* α-cristobalite SiO₂(101) surface with 4.9 single silanol groups per nm², O atom (in Cl3H2MoO2; bonded to H and Mo; donating an H bond to O; one of 2 alike) of the adsorbed product of the step O-MoOCl3* + H2O → O-MoCl3(OH)2* (earlier: MoOCl4 binds at O-H and loses Cl as HCl), surface coverage 0.61 nm⁻²: r²SCAN+rVV10 (remark: the product may have lower forms) O–H bond length 1.00 Å, O–Mo bond length 1.84 Å, r(H···O) as hydrogen-bond donor 1.66 Å, perpendicular height above the outermost heavy atom of the adsorbate-free substrate 1.3 Å